According to RPBE, C transport along the Σ9 (114)[1-10] symmetric tilt GB in bcc Mo (remark: the same calculation in r2SCAN missed its lab check) has a migration barrier of the interstitial C (along [1-10]) of 1.59 eV and a migration barrier of the interstitial C (along [22-1]) of 3.25 eV.